Simulation summary

A (100) slab of ordered Ta₀.₅Nb₂.₅C₂ in C2/m (Nb₂C termination above TaNbC₂) was studied in r2SCAN meta-GGA, where its mean tensile surface stress (τ11 + τ22)/2 equals 2.3 N/m.

Within r2SCAN meta-GGA, a (110) slab of Sr₆Al₇O₁₆ in I-43d (a half-occupied layer of Al₂O₄ termination above Al, O, SrO₂, AlO, Sr, 2 O, Sr₂Al, 2 O, Sr, AlO, SrO₂, O, Al and Al₂O₄) is found to have a surface energy σ of 1.27 J/m^2.

Within r²SCAN+rVV10, SnTaSe₄ in C2/c is found to have a shortest Ta–Se distance of 2.42 Å and a shortest Sn–Se distance of 2.68 Å.

Within r2SCAN meta-GGA, a (111) slab of Ir₃Si₇ in Im-3m (a half-occupied layer of Si termination above Ir₃Si₃) is found to have a mean tensile surface stress (τ11 + τ22)/2 of 1.2 N/m.